DFT results

1. near-interface Si dangling bond with three O neighbours in SiO2/Si(001) (model 3), 3.6 Å into the amorphous SiO2 from interface 2, total charge 0, reaction: Si• + H2 → Si-H + H: LC-ωPBE (remark: one path at one site in one model; the same calculation in HSE06 missed its lab check) energy of the initial state relative to the neutral dangling bond alone and H2 in the gas 0.04 eV, energy of the transition state relative to the neutral dangling bond alone and H2 in the gas 0.56 eV, energy of the final state relative to the neutral dangling bond alone and H2 in the gas 0.29 eV, reaction energy from separated reactants to separated products 0.26 eV
2. C dangling bond (backed by three Si, a C adatom on the hollow site) near the interface of SiO2 on the polar faces of 4H-SiC (model 4), 0.5 Å into the amorphous SiO2 from interface 1, the Si face, (0001), of 4H-SiC against SiO2, total charge 0, reaction: C• + H2 → C-H + H: LC-ωPBE (remark: one path at one site in one model; the released atom ends up bonded, not free; the same calculation in HSE06 missed its lab check) energy of the initial state relative to the neutral dangling bond alone and H2 in the gas 0.11 eV, energy of the transition state relative to the neutral dangling bond alone and H2 in the gas 0.63 eV, energy of the final state relative to the neutral dangling bond alone and H2 in the gas -2.49 eV, reaction energy from separated reactants to separated products -0.20 eV
3. N DB with two Si back bonds near the Si3N4/GaN interfaces on the polar faces, 3.3 Å into the amorphous Si3N4 from interface 2, the N face, (000-1), of GaN against Si3N4, total charge 0, reaction: N• + H2 → N-H + H: r²SCAN+rVV10 (remark: one path at one site in one model; the released atom ends up bonded, not free; not checked against measurements) energy of the initial state relative to the neutral dangling bond alone and H2 in the gas 0.21 eV, reaction energy from separated reactants to separated products 0.37 eV